Compound, Space group, System, Method, Remark, Engineering shear strain at the peak stress [%]
gallium nitride, "P63mc, hexagonal", "wurtzite structure, in shear on (10-11) along [-12-10], other stresses relaxed", DFT-r2SCAN, not checked against measurements, 31.5
gallium arsenide, "F-43m, cubic", "in shear on (110) along [1-10], other stresses relaxed", DFT-PBEsol, not checked against measurements; another distortion may set in much earlier, 28
Rh, Fm-3m, "in shear on (110) along [001], other stresses relaxed", RPBE, not checked against measurements; in r2SCAN an instability sets in before the peak, 28
gallium(III) oxide, "C2/m, monoclinic", "β-gallia-type structure, axes b < c < a, β = 104°, in shear on (100) along [011], other stresses relaxed", DFT-PBEsol, not checked against measurements, 22.8
NbN, Fm-3m, "in shear on (111) along [11-2], other stresses relaxed", DFT-PBEsol, "not checked against measurements; in r2SCAN the structure is unstable, or nearly so, even before it's strained; earlier instabilities weren't tested", 10.5
Cu, Fm-3m, "in shear on (111) along [11-2], other stresses relaxed", RPBE, not checked against measurements, 14